compound & symmetry & case & theory & remark & result \\
\hline
MgNi2Al & Fm-3m & (110)-oriented surface, 10.3 Å film & LDA & doubtful: it includes the strain energy of another functional's geometry & surface energy 1.86 J/m2 \\
Ni2AuAgSn4 & C2/m & neutral Au-on-Ni antisite defect, 32-atom cell & PBEsol & - & density of states within about 0.4 eV of the Fermi level 0.413 states/eV per atom \\
InGaAlN3 & Cc & Zn atom occupying an In lattice site, 1 in 6 & r2SCAN+D4 & - & computed widest gap near the Fermi level 2.271 eV; computed gap between filled and empty levels 0.000 eV \\
Fe2Ga2S5 & - & 2D form & r²SCAN & - & lattice constant a 3.519 Å; height between the outermost atoms 11.25 Å \\
BaScB2O6 & R-3 & - & r²SCAN & - & density of states within about 0.4 eV of the Fermi level 0.440 states/eV per atom \\
scrutinyite (PbO2) & - & (010)-oriented surface, 8.9 Å film & MACE-MPA-0 (machine-learned potential) & - & surface energy 0.82 J/m2 \\
CaYPd5Si2 & P4/mmm & Sc atom occupying an Y lattice site, 1 in 4 & r²SCAN & - & density of states within about 0.4 eV of the Fermi level 0.445 states/eV per atom \\
InGaB2As2P2 & P1 & - & r2SCANh & doubtful: it includes the strain energy of another functional's geometry & energy of mixing from InGaB2As4 and InGaB2P4 in the Cm structure 13.01 meV/atom \\
Sc2SbBi & P63/mmc & - & revTPSS & - & density of states within about 0.4 eV of the Fermi level 0.285 states/eV per atom \\
Ti11MoSe16 & Pm & - & GFN1-xTB (tight binding) & - & density of states within about 0.4 eV of the Fermi level 2.612 states/eV per atom \\
CsRbTlBi & Imm2 & - & HISS & - & computed band gap 0.21 eV \\
BaTiO3 & C2221 & Cs atom occupying a Ba lattice site (site 1 of 2), 1 in 6 & r²SCAN & - & substitution energy 5.58 eV \\